{"formula": "the aqueous cleavage of the Sn-N bond of SnF3-NHSn(OH)3 (a cluster model of the oxidised surface of a nitride of Sn) by H2O2 (keeping its O-O bond)", "case": "3 further explicit waters, etchant at 1 mol/L, a path on which the metal first binds the new group", "xc": "ωB97M-V/C-PCM//B3LYP-D4", "remark": "this method missed its lab check; the metal has fewer neighbors than in many solids, so may react far more easily than its film; the metal may hold too few waters; ωB97M-V's barriers on metals are below measured ones; forms with a further bridge, which can be much lower, were left out", "effective activation Gibbs energy at 25 °C (maximum rise above the lowest preceding minimum, reactants included) [kJ mol⁻¹]": 86.6, "log10 of the per-bond transition state theory rate in s⁻¹ at 25 °C in 1 M etchant": -2.4}
{"formula": "Mo((CH3)3CN)2 adsorbed on Si-terminated Mo5Si3(110)", "xc": "RPBE//rev-vdW-DF2", "remark": "the same calculation in rev-vdW-DF2 missed its lab check", "E_form using solid Mo and CH₄, NH₃ and H₂ gases as references [eV]": 8.11}
{"formula": "α-cristobalite SiO2(101) with 4.9 single silanols per nm²", "case": "reaction Ta-O-H* + AlMe3 → Ta-O-AlMe2* + CH4 (next cycle's ligand exchange; following O-H* + TaCl5 → O-TaCl4* + HCl and then O-TaCl4* + H2O → O-TaCl3(OH)* + HCl and then O-TaCl3(OH)* + H2O → O-TaCl2(OH)2* + HCl and then O-TaCl2(OH)2* + H2O → O-TaCl(OH)3* + HCl and then O-TaCl(OH)3* + H2O → O-Ta(OH)4* + HCl; the grafted Ta is bonded to one O and one OH of the surface), 1.63 nm² cell", "xc": "r2SCAN+rVV10", "remark": "charges from the smooth valence density", "AIM charge of the reacting O atom in the transition structure [e]": -1.34, "AIM charge of the reacting H atom in the transition structure [e]": 0.54, "AIM charge of the reacting Al atom in the transition structure [e]": 2.32, "AIM charge of the reacting C atom in the transition structure [e]": -0.59}
{"formula": "unsupported 6-cation-layer (001) slab cleaved from ferroelectric o-ZrO₂ (Pca21)", "case": "polar direction [001], HCl taken up on top and bottom (1 each per 27 Å² cell), faces identified by the polarization of the freshly cut slab", "xc": "PBEsol on r2SCAN+rVV10 geometries", "remark": "not checked against measurements; the film left that phase as it relaxed, and what it became depends on the search; rough, as the bare film leaves this phase", "ΔE_ads per HCl vs. the bare slab (exothermic if negative) [eV]": -1.902}
{"formula": "amorphous InGaZnO_x (In/Ga/Zn molar ratio 2/1/1)", "case": "In atom (neighbours O at 2.07, 2.10, 2.12, 2.21 and 2.22 Å; nearest metal Zn at 3.15 Å), no defects, quench #8", "xc": "HSE06 ΔSCF on r2SCAN geometries", "remark": "not checked against measurements; a learned potential made the glass", "In 3d XPS binding energy shift vs. the mean over In atoms in the defect-free film [eV]": -0.07}
{"formula": "amorphous phase of LaAlO₃", "case": "reaction Al-O + HCl → Al-Cl + H-O of one molecule with one Al-O bond, one site chosen for a low-lying TS, bond length 1.74 Å, attacked Al neighbors: 4 O, leaving O neighbors: 2 Al + 1 La, angles to the bond: 114°, 139°", "xc": "r2SCAN+rVV10", "remark": "a learned potential made the glass", "calculated Eg (Γ point, unreacted cell without the molecule) [eV]": 4.15}
{"formula": "HfO₂(-111) (monoclinic, hydroxylated, 2.3 terminal OH nm⁻² + 2.3 bridging OH nm⁻²)", "case": "surface Hf atom (bonded to 6 O, and to F of the adsorbate; 1.6 Å below the adsorbate-free surface's top heavy atom) beside intact adsorbed CF2, 0.76 nm⁻² coverage", "xc": "PBEsol ΔSCF on r2SCAN+rVV10 geometries", "remark": "its lab check passed, but had no case like this; at best metastable, as a reacted form is lower; a bond of the surface opens; less sure for a transition metal in a compound", "Hf 4f7/2 relative binding energy (substrate line set to zero) [eV]": 0.34}
{"formula": "SiHCl₂ adsorbed on the PF₃-precovered Si-terminated NiSi₂(111) surface (1.7 PF₃/nm²)", "case": "periodic surface cell of 1.15 square nanometres", "xc": "r2SCAN+rVV10//rev-vdW-DF2", "remark": "the same calculation in rev-vdW-DF2 missed its lab check on clean surfaces; an adsorbed state may be short-lived", "energy of formation from HCl(g), SiH₄(g) and H₂(g) [eV]": -2.69, "ΔE_ads relative to the clean surface (positive = weaker adsorption) [eV]": -0.11}